Compound  Symmetry  Case  Method  Retention temperature [K]  Sublimation temperature at 1 bar [K]  Enthalpy of sublimation at 1 bar [kJ/mol]
POCl2F  Pnma  energy: 45.4  Cantera  141  244  41.3